First-principles data

We ran r²SCAN molecular dynamics on the recoil ejection of SO3 from the surface of monolayer of MoS2, then modified (S replaced by 2 O: 5.7 per nm²) (kick along the outward normal to the group SO3 as a whole with ligands that it shared with its neighbours, which has 1 S-O and 1 O-Mo bonds to the surface and whose S lies 0.71 Å below the highest atom, 1.40 nm² cell at 0 K, one trajectory after a recoil of 2.007 eV) (remark: may be off, as the trajectory didn't conserve energy well) and found that its net rise of the SO3 over the first 29.04 fs is 0.530 Å, its net rise of the SO3 over the first 74.04 fs is 1.03 Å, its net rise of the SO3 over the first 122.04 fs is 1.51 Å, its net rise of the SO3 over the first 179.04 fs is 2.02 Å and its net rise of the SO3 over the first 236.04 fs is 2.52 Å.